{"compound": "BiSbTe₃", "space_group": "#10", "system": "In_Sb, ordered alloy", "method": "DD-RSH-CAM", "remark": "this charge state isn't settled", "distance from the In atom to its nearest neighbour, Te (charge 0) [Å]": 2.96, "displacement of the In atom from the lattice site (charge 0) [Å]": 0.04, "distance from the In atom to its nearest neighbour, Te (charge -2) [Å]": 3.15, "displacement of the In atom from the lattice site (charge -2) [Å]": 0.04}